Simulation summary

Compound  Space group  Case  Functional  Emission width at 300 K (hole capture at charge 0) [eV]
monoclinic Hf3N2O3  Cm, monoclinic  sulfur dopant on a nitrogen site (SN), Wyckoff site 2a, x = 0.82, y = 0, z = 0.06  r2SCAN with HSE06 band edges  0.60